{"compound": "the reaction HCHO* → CH2* + O* on Si-terminated NiSi2(111) precovered with 15.6 Si per nm²", "system": "1.15 nm² cell", "method": "rev-vdW-DF2", "remark": "the surface itself rearranges; the layer rearranges into a lower form than its reference; the barrier may be too low, as DFT didn't follow the whole path", "d_TS(C-O), breaking bond [Å]": 2.34, "imaginary frequency of the transition state (magnitude, rigid slab) [cm^-1]": 142, "net atomic Bader charges summed over the adsorbate in the transition state [e]": -1.97, "ZPVE correction to the forward barrier height [eV]": -0.10}
{"compound": "splitting of HCOOH* into HCO* and OH* on the (211) face of iridium with preadsorbed fluorine at 12.8 × 10¹⁴ cm⁻²", "system": "1.09 nm² cell", "method": "rev-vdW-DF2", "remark": "the barrier may be too high, as the path starts above the reactants' lowest state; the layer rearranges into a higher form than its reference, and a lower one may exist", "d_TS(C-O), breaking bond [Å]": 1.87, "imaginary frequency of the transition state (magnitude, rigid slab) [cm^-1]": 293, "net atomic Bader charges summed over the adsorbate in the transition state [e]": -0.24, "ZPVE correction to the forward barrier height [eV]": -0.06}